Computed values

Calculations on neutral interstitial Y (Y_i) in Y3Sb (space group P1, #1) (32-atom cell, Y-rich) with GGA-PBEsol yield a formation energy of 2.0 eV. Calculations on a neutral vacancy on the Ca sublattice (V_Ca) in Ca2OsInO6 (space group P21/c, #14) (40-atom cell, from the pure elements) with r2SCAN+rVV10 (remark: not the ground state) yield a formation energy of 7.3 eV. Calculations on a neutral In vacancy in InGaNAs (space group Pmm2) (32-atom cell, from the pure elements) with r²SCAN yield a formation energy of 0.8 eV. Calculations on a neutral Cu vacancy in CaZrCu2 (space group P4/mmm) (32-atom cell, from the pure elements) with vdW-DF2 (remark: doubtful: it includes the strain energy of another functional's geometry) yield a formation energy of 0.9 eV. Calculations on a neutral Pt vacancy in PtAl3 (space group Cmcm) (32-atom cell, Al-rich) with GGA-PBEsol yield a formation energy of 1.1 eV. Calculations on a neutral vacancy on the Hf sublattice (V_Hf) in HfGe (space group Fm-3m, #225) (32-atom cell, Ge-rich) with r²SCAN yield a formation energy of 2.8 eV. With SOGGA, we obtain for a neutral Au vacancy (site 2 of 4) in PdAu7Ag4 (space group P-1) (24-atom cell, from the pure elements) (remark: doubtful: it includes the strain energy of another functional's geometry) a formation energy of 1.4 eV. With GGA-PBEsol, we obtain for a neutral O interstitial defect (O_i) in Mn5PtNi6 (space group Pmmm, #47) (24-atom cell, from the pure elements) a formation energy of -0.6 eV. With vdW-DF2, we obtain for a neutral H interstitial defect (H_i) in LaAu10Ag2 (space group P-1, #2) (26-atom cell, from the pure elements) (remark: doubtful: it includes the strain energy of another functional's geometry) a formation energy of 1.4 eV. With r²SCAN, we obtain for a neutral C vacancy in K2MgC2O6 (space group R-3m) (44-atom cell, from the pure elements) (remark: doubtful) a formation energy of 10.4 eV. Calculations on a neutral vacancy on the Ag sublattice (V_Ag) in Ag2PO4 (space group I4/mmm, #139) (28-atom cell, from the pure elements) with mBEEF (remark: doubtful: it includes the strain energy of another functional's geometry) yield a formation energy of 1.0 eV. With rev-vdW-DF2, we obtain for a neutral vacancy on the Te sublattice (V_Te) (next to 3 Sb) in Sn2Sb2Te5 (space group P-3m1, #164) (36-atom cell, from the pure elements) a formation energy of 1.7 eV.